Computed values

At the r2SCAN level, vacancy-assisted diffusion of substitutional Pd on Ta sites in cubic Ta (Im3̄m) (path: the lowest for long-range travel) shows a migration barrier of 1.50 eV.
According to binary-encounter-Bethe (BEB) theory on G0W0 levels//ωB97X-D3(BJ), gaseous SnMe3I (name: iodotrimethyltin) (remark: not checked against measurements) has a total electron-impact ionization cross section at 10 eV of 0.306 Å², a total electron-impact ionization cross section at 12 eV of 1.79 Å², a total electron-impact ionization cross section at 15 eV of 4.43 Å², a total electron-impact ionization cross section at 20 eV of 9.33 Å², a total electron-impact ionization cross section at 30 eV of 15.5 Å² and a total electron-impact ionization cross section at 50 eV of 19.4 Å².
According to r2SCAN+rVV10, GaN:In (8.33 cat%), layered hexagonal structure with the layers fixed flat (clamped to the wurtzite phase's (0001) plane at +2% biaxial strain, one quasi-random Ga44In4N48 cell) (remark: not checked against measurements) has an energy relative to the wurtzite film of 470.7 meV per formula unit.
According to r2SCAN ΔSCF on r2SCAN+rVV10 geometries, a surface N atom (bonded to 2 H, and to O of the adsorbate; 1.2 Å above the adsorbate-free surface's top heavy atom) beside reacted atomic O (turned into H2NO (with NH2 from the slab, on Hf)) on aminated m-HfO₂(001) (3.8 μ-NH₂ nm⁻², 3.8 μ-OH nm⁻²) (coverage 0.95 per nm²) (remark: its lab check passed, but had no case like this; the surface is metastable, as it has a lower form; other products may be lower) has a core-level N 1s binding energy (from the vacuum level of the adsorbate-free surface, calibrated to one measured line) of 404.71 eV.
At the PBE0-D3(BJ)/SMD//B3LYP-D4 level, the aqueous cleavage of the Si-As bond of SiF3-AsH2 (a cluster model of arsenic-doped silicon) by HF (3 further explicit waters, etchant at 1 mol/L, associative path) (remark: this method missed its lab check) shows a Gibbs energy of the reactant complex relative to the separated reactants (25 °C) of 39.1 kJ/mol, a Gibbs energy of the first intermediate relative to the separated reactants (adduct, 25 °C) of 10.6 kJ/mol, a Gibbs energy of the second transition state relative to the separated reactants (Si-O forms, 25 °C) of 49.9 kJ/mol, a Gibbs energy of the second intermediate relative to the separated reactants (adduct, 25 °C) of 48.2 kJ/mol and a Gibbs energy of the third transition state relative to the separated reactants (Si-As breaks and H transfer, 25 °C) of 44.2 kJ/mol.
At the r2SCAN ΔSCF level, C on O's site next to W on Hf's site in HfZrO4 (Pc) (polar orthorhombic phase, Hf and Zr in alternate (001) planes, charge 0, on the O site with 2 Hf at 2.04 to 2.13 Å and 1 Zr at 2.17 Å, atom: C with 1 W at 1.78 Å, 1 Hf at 2.28 Å and 1 Zr at 2.31 Å, part of the defect) (remark: such values missed their lab check) shows a core-level C 1s binding-energy shift (relative to C on O's site at charge -2) of 1.85 eV, an initial-state part of the C 1s shift (relative to C on O's site at charge -2) of 1.71 eV and a final-state (screening) part of the C 1s shift (relative to C on O's site at charge -2) of 0.14 eV.
At the r2SCAN molecular dynamics level, the Ga primary knock-on atom (PKA) in ordered In₀.₅Ga₀.₅As (CuAu-ordered zinc blende structure, bonded to 4 As, 144-atom cell at 0 K, kicked along [-0.61 -1 0.69], 12° from pointing at a bonded neighbour, on a line that passes 0.5 Å from the As atom 2.4 Å ahead, one trajectory after a recoil of 15.7 eV) shows a distance of the struck atom from its site (at 58.98 fs) of 1.34 Å, a distance of the struck atom from its site (at 87.72 fs) of 1.51 Å, a distance of the struck atom from its site (at 132.87 fs) of 1.66 Å, a distance of the struck atom from its site (at 192.89 fs) of 1.56 Å, a distance of the struck atom from its site (at 290.39 fs) of 0.99 Å and a distance of the struck atom from its site (at 440.39 fs) of 0.61 Å.
At the r2SCAN on HSE06 geometries level, Y replacing Ge paired with Y replacing Ge in quartz-type GeO₂ (charge -1, spin 1/2, about C1 symmetry, nucleus: Ge with 4 O at 1.73 to 1.77 Å, 2.81 Å from the atom with the most spin) (remark: this charge is never the stable one) shows a quadrupole coupling eQVzz/h of ⁷³Ge of -24.0 MHz and a net spin on the atom (in its Voronoi cell) of -0.004 electrons.
According to LAK on r2SCAN geometries, an O atom (bonded to 4 In; 3.32 Å from the defect) at an O vacancy with one H 4.0 Å away (charge -1; as H on metal; the missing O was bonded to 2 In and 2 Zn; the metals nearest to the vacant site are Ga at 1.6 Å, In at 1.6 Å, Zn at 2.1 Å, Ga at 3.2 Å and Zn at 3.4 Å) in amorphous In-Ga-Zn-O (In:Ga:Zn = 3:1:1) (remark: such values missed their lab check; a learned potential made the glass; it may ionize in a larger cell; metals trap two of the electrons, and in HSE06 such forms are almost never as stable as charge +1) has a quadrupole coupling C_Q of ¹⁷O of -1.95 MHz.
At the r2SCAN with semicore states level, a Zn atom (bonded to 4 O at 1.91 to 2.10 Å) in amorphous In-Ga-Zn-O (In:Ga:Zn = 1:3:6) (defect-free, quenched sample 7) (remark: such values missed their lab check; a learned potential made the glass) shows a quadrupole coupling C_Q of ⁶⁷Zn of 25.6 MHz.
At the HSE06 level, Ga on As's site next to interstitial H in zinc-blende GaAs (F-43m) (charge 0, spin 1/2, about Cs symmetry, nucleus: As with 4 Ga at 2.44 to 2.46 Å, 4.11 Å from the atom with the most spin, mean of 2 alike) (remark: the isotropic part lacks core polarization; in a test radical the isotropic part was over 25% off the all-electron value) shows a principal ⁷⁵As hyperfine value (smallest in size) of 8.46 MHz, a principal ⁷⁵As hyperfine value (middle in size) of 11.5 MHz and a principal ⁷⁵As hyperfine value (largest in size) of 54.5 MHz.
At the r2SCAN-D4//ωB97X-D3(BJ) level, the gas-phase dissociative ionization e⁻ + AsMe2(OiPr) → AsMe(OiPr) + CH3⁺ + 2 e⁻ (remark: not checked against measurements) shows a thermochemical threshold energy at 0 K of 12.59 eV.
At the DD-PBE0 on HSE06 geometries level, a vacancy of O next to a vacancy of O in ZrSiO4 (I41/amd) (charge +1, spin 1/2, about C2v symmetry, nucleus: Zr with 7 O at 2.05 to 2.25 Å, 3.7 Å from the atom with the most spin, mean of 2 alike) shows a net spin on the atom (in its Voronoi cell) of 0.104 electrons.
According to LAK on r2SCAN geometries, an O atom (bonded to 2 In and 1 Ga at 1.84 to 2.25 Å) in non-crystalline In-Ga oxide of metal composition In:Ga = 3:1 (defect-free, quenched sample 6) (remark: such values missed their lab check; a learned potential made the glass) has a quadrupole coupling C_Q of ¹⁷O of 3.99 MHz.
According to LAK on r2SCAN geometries, a Ga atom (bonded to 4 O; 3.63 Å from the defect) at an O vacancy (charge 0; the missing O was bonded to 3 In and 1 Zn; nearest metals In at 1.9 Å, Zn at 1.9 Å, In at 2.1 Å, In at 3.2 Å and Zn at 3.5 Å) in amorphous In-Ga-Zn-O (In:Ga:Zn = 3:2:1) (remark: such values missed their lab check; a learned potential made the glass; it may ionize in a larger cell; the sign means little, as η is near 1) has a quadrupole coupling C_Q of ⁷¹Ga of 10.7 MHz.
At the PBEsol level, O replacing Se paired with P replacing Se in 2H-WSe₂ (2H polytype, at the measured lattice, charge -1, C3v symmetry, local vibrational mode: the 2nd highest of 5, 2-fold degenerate) shows a harmonic wavenumber of 474 cm-1.